DFT results

We ran HSE06 on Y3ScAl2N6 (C2/m) and found that its bulk elastic modulus is 169 GPa. When CaCl2I2Rb2 (I4/mmm, tetragonal) is calculated with GGA-PBEsol, the bulk elastic modulus is 17 GPa. When RbK4F5 (C2/m) is calculated with GGA-PBEsol, the bulk elastic modulus is 32 GPa. When AsBiIr2S2 (P21, monoclinic) is calculated with GGA-PBEsol, the bulk elastic modulus is 162 GPa. We ran SevenNet-0 (machine-learned potential) on Ta2CrMo2Fe intermetallic (C2/m, monoclinic) and found that its bulk elastic modulus is 206 GPa. We ran rVV10 on Br4CoRh3Te4 (R3m, rhombohedral) and found that its bulk elastic modulus is 36 GPa. When O4Sc4Se4Ti (C2/m, monoclinic) is calculated with MACE-MPA-0 (machine-learned potential), the bulk elastic modulus is 80 GPa. When the tantalum niobium vanadium nitride TaNb4V2N7 (P-6m2, hexagonal) is calculated with vdW-DF3-opt1, the bulk elastic modulus is 333 GPa. When HfZrIr4 intermetallic (F-43m, cubic) is calculated with HSE06, the bulk elastic modulus is 278 GPa. When Co6PdPt3Ni6 intermetallic (Fmm2, orthorhombic) is calculated with PET-OMat-S (machine-learned potential), the bulk elastic modulus is 177 GPa. We ran GGA-PBEsol on HNSr (I4mm, tetragonal) and found that its bulk elastic modulus is 62 GPa. We ran PET-OMAD-S+D3(BJ) (machine-learned potential) on BaSSe (Cc, monoclinic) and found that its bulk elastic modulus is 36 GPa. When the aluminum indium oxide AlIn3O4 (Amm2, orthorhombic) is calculated with r²SCAN, the bulk elastic modulus is 100 GPa. We ran PET-OMat-S (machine-learned potential) on Pt5Cu intermetallic (Cmmm, orthorhombic) and found that its bulk elastic modulus is 226 GPa. When NiPt2AgCu4 (Pmm2) is calculated with r²SCAN, the bulk elastic modulus is 180 GPa. When Hg6SSe4Te (Cm, monoclinic) is calculated with Stillinger-Weber (force field), the bulk elastic modulus is 52 GPa.